We ran DFT-r2SCAN on Zr diffusion via vacancies in Ti₂N (dititanium nitride) in P4₂/mnm (replacing titanium, with a titanium-site vacancy as its partner) and found that its μ(Zr) at the transition state is 0 μ_B, its relaxation volume at the saddle point is 3.9 Å³ and its minimum Zr-N distance at the transition state is 2.12 angstrom.